Computed values

When amorphous Ta54Nb21Zr15Hf10 oxide is calculated with r2SCAN+rVV10 (remark: a learned potential made the glass), the mean Born effective charge of hafnium is 5.31 e, the mean Born effective charge of niobium is 6.02 e, the mean Born effective charge of oxygen is -2.50 e, the mean Born effective charge of tantalum is 6.05 e and the mean Born effective charge of zirconium is 5.49 e.